Calculated properties

crystal	space group	case	observed	functional	remark	result
rhombohedral Hf5Ga2C3	R-3m, rhombohedral	pressurized to 4 GPa	-	r2SCAN	-	lowest optical phonon at the zone centre (negative if imaginary) 50.93 cm⁻¹
rhombohedral aluminum monoselenide	R-3m, rhombohedral	in the unit cell of AlTe	-	LDA	-	lowest optical phonon at the zone centre (negative if imaginary) 61.63 cm⁻¹
Y5Sc3O4	C2	-	-	r2SCAN	-	density of states within about 0.4 eV of the Fermi level 0.611 states/eV per atom; highest zone-centre vibration of the computed cell 457.4 cm⁻¹; energy of mixing from Sc2O and Y2O in the I41/amd structure 47.21 meV/atom
cubic Ti4IrRh3Sb4	P-43m, cubic	-	-	r2SCAN	-	mean electron effective mass 0.66 m_e
cubic CaPdTe	F-43m, cubic	-	-	PET-OMat-S (machine-learned potential)	-	shear modulus (Hill average) 25.29 GPa; Young's modulus (Hill average) 66.55 GPa; elastic constant C11 90.22 GPa; elastic constant C12 45.09 GPa; elastic constant C44 27.29 GPa; Poisson's ratio (Hill average) 0.316
cubic KNaTa2O6	Fm-3m, cubic	-	-	PBEsol	-	mean electronic relative permittivity 5.396; long-wavelength refractive index (mean over directions) 2.323; birefringence (extraordinary less ordinary index) 0.000
tetragonal cesium tellurate	I4/mmm, tetragonal	-	-	LDA	doubtful: it relaxed to a cell whose proportions differ from the given one's by over 8%	volume 17.1 Å³/atom
CaIrO3-type magnesium metagermanate	-	under biaxial strain of +2% in the (010) plane	unstrained MgGeO3 (phase not stated): refractive index 1.759 (at 589 nm, greatest principal value)	PBEsol	-	lowest optical phonon at the zone centre (negative if imaginary) 104.4 cm⁻¹; mean electronic relative permittivity 4.141; long-wavelength refractive index (mean over directions) 2.035
tetragonal TiAu4	I4/m, tetragonal	-	-	r2SCAN	without LO-TO splitting	highest zone-center phonon frequency 202 cm-1
tetragonal LaHfAs	P4/nmm, tetragonal	-	-	PBEsol	-	calculated band gap 0.00 eV
monoclinic tellurium disulfide	C2, monoclinic	pressurized to 3 GPa	-	r²SCAN+rVV10	-	calculated smallest direct gap 1.214 eV
hexagonal V2GaC	P63/mmc, hexagonal	under biaxial strain of -1.5% in the (0001) plane	-	r2SCAN	-	lowest optical phonon at the zone centre (negative if imaginary) 99.19 cm⁻¹
monoclinic Cd4Hg2Se2TeS3	C2, monoclinic	pressurized to 2 GPa	-	HSE06	-	calculated band gap 1.15 eV
rhombohedral titanium monofluoride	R-3m, rhombohedral	under biaxial strain of -2% in the (0001) plane	-	LDA	-	density of states within about 0.2 eV of the Fermi level 0.336 states/eV per atom; mean Fermi velocity 1.961 10⁵ m/s
orthorhombic TiAgB	Cmcm, orthorhombic	under biaxial strain of -2.4% in the (100) plane	-	SCAN	-	calculated band gap 0.00 eV
monoclinic Co2NiSi3P6	C2, monoclinic	pressurized to 4 GPa	-	MACE-MPA-0 (machine-learned potential)	-	lowest optical phonon at the zone centre (negative if imaginary) -29.98 cm⁻¹
rhombohedral In4PAs2Sb	R3m, rhombohedral	-	-	MS0	-	formation energy -0.20 eV/atom
orthorhombic Zr2P2TeSe	Imm2, orthorhombic	-	-	r2SCAN	-	formation energy -1.12 eV/atom
rhombohedral Cd4HgS5	R3m, rhombohedral	-	-	PBEsol	-	mean electron effective mass 0.07 m_e
trigonal BaMgPd2Zn2	P-3m1, trigonal	under biaxial strain of +0.5% in the (11-20) plane	-	r²SCAN+SOC	-	volume 21.6 Å³/atom
Rb2Ag2ThO4	C2/m	-	-	r²SCAN+D3(BJ)	-	hole mass (harmonic mean over directions) 1.831 m_e; highest zone-centre vibration of the computed cell 631.6 cm⁻¹
tetragonal HfTaO4	I41md, tetragonal	-	-	PET-OMat-S (machine-learned potential)	without LO-TO splitting	highest zone-center phonon frequency 657 cm-1
tetragonal Ti2SiPTe2	P-4m2, tetragonal	in the unit cell of Hf2SiPTe2	-	HSE06+D3(BJ)	-	lowest optical phonon at the zone centre (negative if imaginary) 70.00 cm⁻¹
cubic NiZnTe	F-43m, cubic	-	-	r2SCAN	-	density of states within about 0.2 eV of the Fermi level 0.257 states/eV per atom; mean Fermi velocity 5.122 10⁵ m/s; Drude plasma energy (mean over directions) 3.203 eV; resistivity times mean free path, ρλ (mean over directions) 24.91 10⁻¹⁶ Ω m²